ZrGeO4 [I4_1/a], (001) in-plane biaxial strain of +1.5%, no out-of-plane cell relaxation by PBEsol → energy relative to the unstrained cell 8.191 meV/atom, mean in-plane stress, positive in tension 8.142 GPa
GaO [Immm], +3% biaxial strain parallel to (001) by PET-OMat-S (machine-learned potential) → energy relative to the unstrained cell 16.60 meV/atom, mean in-plane stress, positive in tension 6.018 GPa
YLiS2 [I4_1/amd], -0.8% biaxial strain parallel to (001) by r2SCAN → energy relative to the unstrained cell 1.443 meV/atom, mean in-plane stress, positive in tension -1.425 GPa
In3AgSb2Te2 [P-4m2], +1% biaxial strain parallel to (001) by PBEsol → energy relative to the unstrained cell 1.022 meV/atom, mean in-plane stress, positive in tension 0.468 GPa
BaLaNO [R3m], +1.5% biaxial strain in the (10-10) plane, other dimensions held by TM → energy relative to the unstrained cell 5.151 meV/atom, mean in-plane stress, positive in tension 2.921 GPa
Ga2CuLiSe2S2 [C2], +2.4% biaxial strain parallel to (010) by PET-OMat-S+D3(BJ) (machine-learned potential) → energy relative to the unstrained cell 4.522 meV/atom, mean in-plane stress, positive in tension 1.456 GPa
rock-salt AlN, -2% biaxial strain parallel to (110) by PBEsol+D3 → energy relative to the unstrained cell 15.00 meV/atom, mean in-plane stress, positive in tension -15.16 GPa
Mg3Te2S [Cc], (001) in-plane biaxial strain of +1.5%, no out-of-plane cell relaxation by r2SCAN → energy relative to the unstrained cell 4.159 meV/atom, mean in-plane stress, positive in tension 1.457 GPa
TaW3 [Immm], +1% biaxial strain in the (001) plane by PET-OMAD-S (machine-learned potential) → energy relative to the unstrained cell 3.864 meV/atom, mean in-plane stress, positive in tension 3.807 GPa
half-Heusler FeTaSb, +2.4% biaxial strain parallel to (111) by r2SCAN → energy relative to the unstrained cell 18.46 meV/atom, mean in-plane stress, positive in tension 6.996 GPa
GeBi2SeTe3 [R3m], +3.6% biaxial strain parallel to (11-20) by r²SCAN+rVV10 → energy relative to the unstrained cell 14.28 meV/atom, mean in-plane stress, positive in tension 1.840 GPa
ordered RuAl0.75In2.25 [P1], -1.2% biaxial strain parallel to (001) by SevenNet-l3i5 (machine-learned potential) → energy relative to the unstrained cell 2.265 meV/atom, mean in-plane stress, positive in tension -1.428 GPa
ordered MgSe0.4Te0.6 [I-4m2], -1.6% uniaxial strain parallel to [001] by TM → energy relative to the unstrained cell 0.387 meV/atom, uniaxial stress, positive in tension -0.246 GPa
LiI [P-3m1], +1% uniaxial strain along [1-100], other dimensions held by rev-vdW-DF2 → energy relative to the unstrained cell 0.209 meV/atom, uniaxial stress, positive in tension 0.204 GPa
ordered AlAs0.5Sb0.5 [P-4m2], -1.5% uniaxial strain parallel to [110] by PBEsol+D3(BJ) → energy relative to the unstrained cell 1.100 meV/atom, uniaxial stress, positive in tension -0.883 GPa
Pd3Si2 [R-3m], -1.2% biaxial strain parallel to (0001) by HSE06 (remark: doubtful) → energy relative to the unstrained cell 3.351 meV/atom
AlGa4BN6 [R3], +2% [0001] uniaxial strain, lateral dimensions fixed by r2SCAN → energy relative to the unstrained cell 5.261 meV/atom, uniaxial stress, positive in tension 8.161 GPa
CoMnZrGe [F-43m], +3% biaxial strain parallel to (001) by SevenNet-0 (machine-learned potential) → energy relative to the unstrained cell 1.446 meV/atom, mean in-plane stress, positive in tension 1.042 GPa
ScLiC [F-43m], -2% uniaxial strain parallel to [111] by r2SCAN → energy relative to the unstrained cell 2.175 meV/atom, uniaxial stress, positive in tension -2.672 GPa
cubic CdS [F-43m], shear strain of +1.5% between the [110] and [001] directions by r2SCAN → energy relative to the unstrained cell 0.459 meV/atom, shear stress 0.387 GPa
zinc-blende InSb [F-43m], +2.4% uniaxial strain along [001] by PET-OMat-S (machine-learned potential) → energy relative to the unstrained cell 1.822 meV/atom, uniaxial stress, positive in tension 0.708 GPa
FeCeGe3 [I4mm], +2% uniaxial strain parallel to [001] by r2SCAN → energy relative to the unstrained cell 3.220 meV/atom, uniaxial stress, positive in tension 2.966 GPa
Ba4RhAsBrCl [P2/m], +1% uniaxial strain along [010] by r2SCAN → energy relative to the unstrained cell 0.448 meV/atom, uniaxial stress, positive in tension 0.400 GPa
BaSi2 [P6/mmm], -3% biaxial strain parallel to (11-20) by M06-SX (remark: doubtful) → energy relative to the unstrained cell 13.24 meV/atom